We ran HSE06 on In incorporated on the Nb sublattice (InNb) in Cs2RbNbOF5 (I4mm) (1 in 4) (remark: doubtful: a missing or small moment may come from starting with too little spin, or none) and found that its density of states within about 0.4 eV of the Fermi level is 0.210 states/eV per atom.

When HfPd6Zn5 (Cmmm) is calculated with PBEsol, the density of states within about 0.4 eV of the Fermi level is 0.317 states/eV per atom.

We ran HSE12s on Pt3TeSSe4 (P3m1) and found that its density of states within about 0.4 eV of the Fermi level is 0.157 states/eV per atom.

When a neutral Ag monovacancy (VAg) (site 1 of 3) in Ag5Al (Cmmm) (36-atom cell) is calculated with BEEF-vdW (remark: doubtful), the density of states within about 0.4 eV of the Fermi level is 0.309 states/eV per atom.

We ran HSE06 on Ru2NiCu (P2/m) and found that its density of states within about 0.4 eV of the Fermi level is 0.856 states/eV per atom.

When Au incorporated on the Co sublattice (AuCo) (site 4 of 4) in Nb2Co8NiAl (P3m1) (1 in 24) is calculated with PBEsol, the density of states within about 0.4 eV of the Fermi level is 1.312 states/eV per atom, the spin polarisation near the Fermi level is -17.30 %, the net spin moment of the cell is 14.11 μB and the largest spin moment on one atom is 1.398 μB.

When Al2In4N4SbP (Cm) is calculated with r2SCAN, the density of states within about 0.4 eV of the Fermi level is 0.046 states/eV per atom, the shear modulus (Hill average) is 49.21 GPa, the Young's modulus (Hill average) is 128.2 GPa, the energy of mixing from AlIn2N2P and AlIn2N2Sb in the Imm2 structure is 17.22 meV/atom, the Poisson's ratio (Hill average) is 0.303 and the longitudinal speed of sound in a polycrystal is 5.547 km/s.

When a neutral O vacancy in BaCuO2 (P4/mmm) (32-atom cell) is calculated with HSE06, the density of states within about 0.4 eV of the Fermi level is 0.148 states/eV per atom.

We ran PBEsol on S substituting for Se (next to 5 Ag and 1 Te) in Ag4TeSe5 (I4/m) (1 in 15) and found that its density of states within about 0.4 eV of the Fermi level is 0.441 states/eV per atom.

When MgCd3O4 (Pmmm) is calculated with AM05, the density of states within about 0.4 eV of the Fermi level is 0.134 states/eV per atom.

We ran PBEsol on Mn6Al11Tl (P-1) (far pair) (remark: not the ground state) and found that its density of states within about 0.4 eV of the Fermi level is 0.550 states/eV per atom, its spin polarisation near the Fermi level is -32.47 %, its net spin moment of the cell is 20.44 μB, its largest spin moment on one atom is 1.994 μB and its interaction energy of the pair (negative for attraction) is -0.054 eV.

When Hf4Cu4Ge2Si2BiSb3 (Fmm2) is calculated with LDA+SOC, the density of states within about 0.4 eV of the Fermi level is 0.261 states/eV per atom.